Calculated properties

- Ba3Al2GeSi, (100) film, about 11 Å thick (on the ordered crystal's own axes), with Mg for the outermost Al: DFT-HSE06 density of states within about 0.2 eV of the Fermi energy 0.516 states/eV per atom
- BaIrGa$_{2}$ (space group P6$_{3}$/mmc): DFT-r2SCAN enthalpy of formation -0.58 eV per atom
- Sn4MgZnO6 (space group Pm): DFT-PBEsol V/N 18.4 Å3/atom
- V$_{6}$Fe$_{7}$ (space group R-3m), (10-11) face, 3.9 Å film: DFT-PBEsol (remark: doubtful) net magnetization 0.58 μB per atom